{"formula": "Ba2CuZn3Ga4", "sg": "P-4m2", "xc": "r2SCAN meta-GGA", "D(EF) [per eV per atom]": 0.49}
{"formula": "Ca3PdAl3", "sg": "C2/m", "xc": "r2SCAN meta-GGA", "D(EF) [per eV per atom]": 0.54}
{"formula": "YZn3", "sg": "Cmcm", "xc": "r2SCAN meta-GGA", "D(EF) [per eV per atom]": 0.43}
{"formula": "EuCdSn", "sg": "P6_3mc", "xc": "r2SCAN meta-GGA", "D(EF) [per eV per atom]": 0.14}
{"formula": "HfTiCoCu", "sg": "F-43m", "xc": "r2SCAN meta-GGA", "D(EF) [per eV per atom]": 0.45}
{"formula": "Hf4CoCuP2", "sg": "Pm", "xc": "r2SCAN meta-GGA", "D(EF) [per eV per atom]": 0.48}
{"formula": "VCo3", "sg": "Pm-3m", "xc": "r2SCAN meta-GGA", "D(EF) [per eV per atom]": 0.66}
{"formula": "NbReSi", "sg": "P-62m", "xc": "r2SCAN meta-GGA", "D(EF) [per eV per atom]": 0.70}
{"formula": "Pd8SiP2", "sg": "C2/m", "xc": "r2SCAN meta-GGA", "D(EF) [per eV per atom]": 0.35}
{"formula": "Ca3Pd4Ge2", "sg": "C2/m", "xc": "r2SCAN meta-GGA", "D(EF) [per eV per atom]": 0.37}
{"formula": "GdPt2InSi", "sg": "P4/nmm", "xc": "r2SCAN meta-GGA", "D(EF) [per eV per atom]": 0.56}
{"formula": "TaNb6Pt", "sg": "Amm2", "xc": "r2SCAN meta-GGA", "D(EF) [per eV per atom]": 0.58}